Calculated properties

β-gallium oxide in C2/m, C$_{O}$–V$_{O}$ center, O sites with 3 Ga ligands, mean bond length 1.91 Å, and 4 Ga ligands, mean bond length 2.01 Å, net spin moment 1 μB when the charge is +1 and 0 μB when it is 0, metastable geometry at charge +1; HISS (remark: one charge is never the lowest (negative U); such values missed their lab check); E$_{rel}$ (q = +1, from the q = 0 geometry) 1.37 eV; Huang–Rhys factor for lattice relaxation after the charge-state change 0 → +1, evaluated in charge state +1 40; 1D effective phonon energy ħΩ, charge +1, +1/0 CCD 30 meV; E$_{rel}$ (q = 0, from the q = +1 geometry) 1.54 eV; Huang–Rhys factor for lattice relaxation after the charge-state change +1 → 0, evaluated in charge state 0 39; 1D effective phonon energy ħΩ, charge 0, +1/0 CCD 35 meV
low quartz (silica), C$_{O}$–Cu$_{i}$ center, overall spin moment 1 μB when the defect charge is -2, 0 μB when it is -3, metastable arrangement when it is -3; HISS (remark: one charge is never the lowest (negative U); an unsure charge correction; such values missed their lab check); E$_{rel}$ (q = -2, from the q = -3 geometry) 1.69 eV; Huang–Rhys factor for lattice relaxation after the charge-state change -3 → -2, evaluated in charge state -2 85; 1D effective phonon energy ħΩ, charge -2, -2/-3 CCD 16 meV; E$_{rel}$ (q = -3, from the q = -2 geometry) 2.04 eV; Huang–Rhys factor for lattice relaxation after the charge-state change -2 → -3, evaluated in charge state -3 78; 1D effective phonon energy ħΩ, charge -3, -2/-3 CCD 23 meV
aluminum nitride, Al$_{N}$ defect, total magnetization (μB): 3 for q = +1, 2 for q = 0; DD-r2SCAN (remark: such values missed their lab check); E$_{rel}$ (q = +1, from the q = 0 geometry) 0.86 eV; Huang–Rhys factor for lattice relaxation after the charge-state change 0 → +1, evaluated in charge state +1 19; 1D effective phonon energy ħΩ, charge +1, +1/0 CCD 38 meV; E$_{rel}$ (q = 0, from the q = +1 geometry) 0.77 eV; Huang–Rhys factor for lattice relaxation after the charge-state change +1 → 0, evaluated in charge state 0 17; 1D effective phonon energy ħΩ, charge 0, +1/0 CCD 37 meV
α-alumina, F$_{O}$–H$_{i}$ center, total magnetization (μB): 1 for q = +1, 0 for q = 0; HISS (remark: one charge is never the lowest (negative U); such values missed their lab check); E$_{rel}$ (q = +1, from the q = 0 geometry) 3.29 eV; E$_{rel}$ (q = 0, from the q = +1 geometry) 2.89 eV
4H-silicon carbide, F$_{C}$–V$_{C}$ center, hexagonal and quasi-cubic C sites, net spin 1 μB at charge +2 and 0 μB at charge +1, metastable configuration at charge +2; DFT-HSE06 (remark: it has rearranged away from the named sites; such values missed their lab check); E$_{rel}$ (q = +2, from the q = +1 geometry) 0.62 eV; Huang–Rhys factor for lattice relaxation after the charge-state change +1 → +2, evaluated in charge state +2 17; 1D effective phonon energy ħΩ, charge +2, +2/+1 CCD 33 meV; E$_{rel}$ (q = +1, from the q = +2 geometry) 0.59 eV; Huang–Rhys factor for lattice relaxation after the charge-state change +2 → +1, evaluated in charge state +1 15; 1D effective phonon energy ħΩ, charge +1, +2/+1 CCD 36 meV
silicon, Ge$_{Si}$–F$_{i}$ center, overall spin moment 1 μB when the defect charge is 0, 0 μB when it is -1, metastable arrangement when it is -1; DD-r2SCAN (remark: one charge is never the lowest (negative U); it has rearranged away from the named sites; the pair isn't bound at some charges; one charge would lose its carrier to a band; such values missed their lab check); E$_{rel}$ (q = 0, from the q = -1 geometry) 0.17 eV; Huang–Rhys factor for lattice relaxation after the charge-state change -1 → 0, evaluated in charge state 0 11; 1D effective phonon energy ħΩ, charge 0, 0/-1 CCD 15 meV; E$_{rel}$ (q = -1, from the q = 0 geometry) 0.10 eV; Huang–Rhys factor for lattice relaxation after the charge-state change 0 → -1, evaluated in charge state -1 6.7; 1D effective phonon energy ħΩ, charge -1, 0/-1 CCD 15 meV
β-Si3N4 in P63/m, Al on Si's site next to C on Si's site, net spin 0 μB at charge -1 and 1 μB at charge -2; HISS (remark: the pair isn't bound at some charges; from an extrapolated curve; such values missed their lab check); E$_{rel}$ (q = -2, from the q = -1 geometry) 2.65 eV; Huang–Rhys factor for lattice relaxation after the charge-state change -1 → -2, evaluated in charge state -2 60
gallium nitride, V$_{Ga}$–F$_{i}$ center, total magnetization (μB): 0 for q = -2, 1 for q = -3; HISS (remark: a lower electronic state was found; one charge is never the lowest (negative U); such values missed their lab check); E$_{rel}$ (q = -2, from the q = -3 geometry) 3.08 eV
monoclinic HfO2 in P21/c, interstitial W, net spin 1 μB at charge -3 and 0 μB at charge -4; DFT-r2SCAN (remark: one charge is never the lowest (negative U); one charge would lose its carrier to a band; such values missed their lab check); E$_{rel}$ (q = -3, from the q = -4 geometry) 0.84 eV; Huang–Rhys factor for lattice relaxation after the charge-state change -4 → -3, evaluated in charge state -3 38; 1D effective phonon energy ħΩ, charge -3, -3/-4 CCD 16 meV; E$_{rel}$ (q = -4, from the q = -3 geometry) 0.94 eV; Huang–Rhys factor for lattice relaxation after the charge-state change -3 → -4, evaluated in charge state -4 45; 1D effective phonon energy ħΩ, charge -4, -3/-4 CCD 16 meV
HZO in Pc, C$_{O}$ defect, O site, CN = 2 Hf + 2 Zr, ⟨d⟩ = 2.19 Å, M = 0 μB (q = +4) and 1 μB (q = +3), metastable geometry for q = +4; DFT-HSE06 (remark: it has rearranged away from the named sites; such values missed their lab check); E$_{rel}$ (q = +4, from the q = +3 geometry) 1.45 eV; Huang–Rhys factor for lattice relaxation after the charge-state change +3 → +4, evaluated in charge state +4 41; 1D effective phonon energy ħΩ, charge +4, +4/+3 CCD 31 meV; E$_{rel}$ (q = +3, from the q = +4 geometry) 1.49 eV; Huang–Rhys factor for lattice relaxation after the charge-state change +4 → +3, evaluated in charge state +3 37; 1D effective phonon energy ħΩ, charge +3, +4/+3 CCD 36 meV
zinc oxide, Ru$_{Zn}$ defect, total magnetization (μB): 5 for q = +1, 4 for q = 0; DD-r2SCAN (remark: such values missed their lab check); E$_{rel}$ (q = +1, from the q = 0 geometry) 0.85 eV; Huang–Rhys factor for lattice relaxation after the charge-state change 0 → +1, evaluated in charge state +1 16; 1D effective phonon energy ħΩ, charge +1, +1/0 CCD 48 meV; E$_{rel}$ (q = 0, from the q = +1 geometry) 0.85 eV; Huang–Rhys factor for lattice relaxation after the charge-state change +1 → 0, evaluated in charge state 0 17; 1D effective phonon energy ħΩ, charge 0, +1/0 CCD 45 meV
cubic indium oxide, Ga$_{In}$–V$_{In}$ center, at In sites with 6 O neighbors (average 2.19 Å) and 6 O neighbors (average 2.19 Å), spin moment 2 μB in the +1 charge state and 1 μB in the 0 charge state; HISS (remark: the same atoms are lower as another defect; such values missed their lab check); E$_{rel}$ (q = +1, from the q = 0 geometry) 1.20 eV; Huang–Rhys factor for lattice relaxation after the charge-state change 0 → +1, evaluated in charge state +1 38; 1D effective phonon energy ħΩ, charge +1, +1/0 CCD 28 meV; E$_{rel}$ (q = 0, from the q = +1 geometry) 1.27 eV; Huang–Rhys factor for lattice relaxation after the charge-state change +1 → 0, evaluated in charge state 0 36; 1D effective phonon energy ħΩ, charge 0, +1/0 CCD 32 meV